With r2SCAN, we obtain for Mn2RhN (space group R3m, no. 160) a Fermi-level density of states of 0.48 per eV per atom. Calculations on Ba2Ag3Zn4Al (space group P-4m2, no. 115) with r2SCAN yield a L* value of 86, an a* coordinate in CIELAB color space of 0.00, a color parameter b* of 4 and a C* (CIELAB color) of 4. With r2SCAN, we obtain for Zr3AuZn3 (space group Imm2, no. 44) a magnetization M of 0.21 μB/atom. Calculations on CrMnPtZn (space group F-43m, no. 216) with r2SCAN yield an ε2^inter(3 eV) of 11 and an ε2^inter(5 eV) of 5.8. With r2SCAN, we obtain for Mg4Au5Al (space group P4/mmm, no. 123) a 450 nm reflectance of 87 %, a 550 nm reflectance of 87 %, a 633 nm reflectance of 86 % and a 650 nm reflectance of 86 %. With r2SCAN+rVV10, we obtain for C38H32As2 (space group C2, no. 5) a stiffness coefficient c46 of -1.5 GPa. With r2SCAN, we obtain for Ba3LaRh2O9 (space group P-3m1, no. 164) a bulk elastic modulus of 135 GPa. Calculations on Ca2InSn (space group P2_1/m, no. 11) with r2SCAN (remark: metallic, and in good metals electrons carry most of the heat) yield a bulk modulus divided by modulus of rigidity of 1.50, a compressional wave velocity of 4.16 km s⁻¹, a transverse sound velocity of 2.47 km s⁻¹, a Debye sound velocity vD of 2.73 km s⁻¹, a Debye temperature TD of 260 K and a minimum phonon thermal conductivity of 0.51 W m⁻¹ K⁻¹. With r2SCAN+rVV10, we obtain for C12H8Cl2N2O5 (space group P-1, no. 2) a conduction-band effective mass 9° off the ac-plane normal of 42 m0. Calculations on CoSnS (space group P2_1/c, no. 14) with r2SCAN yield an electric field gradient (EFG) Vzz at sulfur nuclei of 4.75 ×10²¹ V/m², an asymmetry parameter of the electric field gradient at S of 0.32, a S quadrupolar coupling magnitude of 7.97 MHz and a highest S NQR frequency of 4.05 MHz. Calculations on Re2O5(SO4)2 (space group Pba2) with r2SCAN+rVV10 yield a shear modulus of 19.2 GPa, an E-modulus of 45.0 GPa, a Poisson ratio of 0.17, a ρ of 4.54 g/cm³, a bulk modulus of elasticity of 20.4 GPa and a universal elastic anisotropy index of 1.7. With r2SCAN, we obtain for Y2Pt9Ge (space group P4/mmm, no. 123) a bulk elastic modulus of 198 GPa. Calculations on Sc2Ir2Zn (space group C2/c) with r2SCAN yield a scandium 3d density of states at the Fermi energy per eV per scandium atom of 0.38, an iridium 5d density of states at the Fermi energy per eV per iridium atom of 0.25 and a zinc 3d density of states at the Fermi energy per eV per zinc atom of 0.012. With r2SCAN, we obtain for PtAuZn2 (space group Pmm2, no. 25) a free-carrier plasma frequency of 7.89 eV, a vF,rms of 11.9 ×10⁵ m/s, a product of electrical resistivity ρ and carrier mean free path λ of 9.61 ×10⁻¹⁶ Ω m², a lowest Drude plasma frequency of 5.88 eV, a Drude plasma energy (maximum over directions) of 8.87 eV and a resistivity–mean free path product along the best axis of 7.65 ×10⁻¹⁶ Ω m². With r2SCAN, we obtain for Sc2Cu2In (space group P4_2/mnm, no. 136) an ε2^inter(0.5 eV) of 54, an ε2^inter(0.75 eV) of 52, an ε2^inter(1 eV) of 33, an ε2^inter(1.25 eV) of 25, an ε2^inter(1.5 eV) of 18 and an ε2^inter(2 eV) of 17. With r2SCAN, we obtain for LaRhAuGe2 (space group P4/nmm) an ε2^inter(0.5 eV) of 46, an ε2^inter(0.75 eV) of 37, an ε2^inter(1 eV) of 30, an ε2^inter(1.25 eV) of 23, an ε2^inter(1.5 eV) of 15 and an ε2^inter(2 eV) of 12.